Calculated properties

tetragonal AgHg₂AlTe₄ (I4̄2m), 300 K by r²SCAN+rVV10 → a-axis κph within one 100 nm crystallite 0.47 W m-1 K-1, κL along b in a single 100 nm grain 0.47 W m-1 K-1, lattice thermal conductivity κL of an individual 100 nm crystallite along the c axis 0.32 W m-1 K-1
tetragonal BiCu₂InSe₄ (I4̄2m) by r²SCAN+rVV10 → cV(298 K) 0.251 J g⁻¹ K⁻¹